DFT results

Crystal; Space group; Theory; Result
Zr5Rh3; P63/mcm; r2SCAN; "density 8.26 g/cm³; energy above competing phases 19 meV/atom; cohesive energy 6.24 eV/atom; states at Fermi level 0.84 per eV per atom"
HfTa₃N₆; C2/m; PBE; "density 10.63 g/cm³; energy above competing phases 142 meV/atom; cohesive energy 7.28 eV/atom; states at Fermi level 0.18 per eV per atom"
MoOsB₄; P-6m2; r2SCAN; "density 9.90 g/cm³; energy above competing phases 30 meV/atom; cohesive energy 6.73 eV/atom; states at Fermi level 0.28 per eV per atom"
double perovskite Cs2NaFeCl6; Fm-3m; r2SCAN+rVV10; "density 3.43 g/cm³; energy above competing phases -8 meV/atom; cohesive energy 3.47 eV/atom"
ordered ZnBr₃.₅Cl₀.₅; C2/c; r2SCAN+rVV10; "density 3.88 g/cm³; energy above competing phases 32 meV/atom; cohesive energy 2.12 eV/atom"
Rh₂CdH₂; I4/mmm; r2SCAN; "density 10.42 g/cm³; energy above competing phases 87 meV/atom; cohesive energy 3.34 eV/atom; states at Fermi level 0.42 per eV per atom"
Sc₂Ru₆C; Fm-3m; r2SCAN+rVV10; "density 9.46 g/cm³; energy above competing phases 103 meV/atom; cohesive energy 6.43 eV/atom; states at Fermi level 1.35 per eV per atom"
Li₂LuNi; Cmcm; PBEsol; "density 5.28 g/cm³; states at Fermi level 0.57 per eV per atom"